Calculated properties

| Compound | Symmetry | System | Method | Electron affinity [eV] |
|---|---|---|---|---|
| Cd$_2$ZnSe$_3$(110) surface | No. 36 | 4.1 Å film | r2SCAN | 3.5 |
| AcLaS$_4$ | - | thin (010)-oriented layer, about 8 Å thick (on the ordered crystal's own axes) | r2SCAN | 2.7 |
| nickel stannate(10$\bar{1}$1) surface | No. 148 | 8.6 Å film | SOGGA | 5.5 |
| AcOH | R-3m | (10-10) surface, 7.2 Å film | HISS | 1.6 |